Br2Sr2Te (R-3m), isolated sheet, 3 layers; HSE06+D3; ionization energy 6.41 eV
In3Te4 (R-3m), Au substituting for In (site 2 of 2), 1 in 12; HISS (remark: doubtful); near-Fermi-level density of states (DOS, window half-width ≈ 0.4 eV) 0.233 states/eV per atom
NiAl5 (P4/mmm), (110) surface, 7.9 Å film; PBEsol; surface energy γ 1.31 J/m²
(0 0 1) Br4I2K2Ti surface (C2/m), 18.7 Å film; HSE06; surface energy γ 0.05 J/m²
BaZn, slab model of the (110) surface, about 11 Å thick, with Ca for the outermost Ba; PBEsol; calculated band-gap energy 0.00 eV
CoSn, slab model of the (10-10) surface, about 10 Å thick, with Pb for the outermost Sn; HSE06 (remark: doubtful: the result may owe much to the strain of another method's geometry); near-Fermi-level density of states (DOS, window half-width ≈ 0.2 eV) 0.272 states/eV per atom
Au3Pt (P4/mmm); r2SCAN+rVV10 (remark: doubtful: it includes the strain energy of another functional's geometry); enthalpy of formation 0.02 eV/atom
AuMnNiPd (I-4m2); r2SCAN (remark: doubtful); lattice parameter a 3.916 angstrom; length of lattice vector c 7.496 angstrom
paramontroseite vanadium dioxide, Mn dopant on a vanadium site (Mn_V), 1 in 8; HISS; total magnetic moment per cell 10 Bohr magnetons; maximum site-projected spin moment 2.787 Bohr magnetons
(1 1 0) Co3Fe3Ni surface (I4mm), 8.7 Å film; r2SCAN+rVV10; near-Fermi-level density of states (DOS, window half-width ≈ 0.2 eV) 0.739 states/eV per atom; spin polarisation near the Fermi level -66.08 %; maximum site-projected spin moment 3.207 Bohr magnetons
CdCuTi4 (Pmmn); HISS; calculated band-gap energy 0.00 eV
open-framework Si (Si24) (Cmcm), Be substituting for Si (site 2 of 3), 1.67% Be; r2SCAN (remark: doubtful); total magnetic moment per cell 0.500 Bohr magnetons; maximum site-projected spin moment 0.062 Bohr magnetons